Rh at the Σ9 (114)[1-10] symmetric tilt grain boundary in bcc Mo (one solute atom per 0.84 nm²) was studied in RPBE (remark: only its sign in r2SCAN was checked against measurements), where its Rice-Wang change in the work of separation per solute atom (negative if embrittling) (solute at its most stable site on either fracture surface) equals -0.25 eV.
W in fcc Cu at the Σ = 11 symmetric tilt boundary, GB plane (332), rotation axis [1-10] (one solute per 1.20 nm² of boundary area) was studied in r²SCAN (remark: only its sign was checked against measurements), where its Rice-Wang change in the work of separation per solute atom (negative if embrittling) (solute left where the cleavage finds it) equals 0.76 eV and its change in the work of separation per area (solute left where the cleavage finds it) equals 0.10 J/m².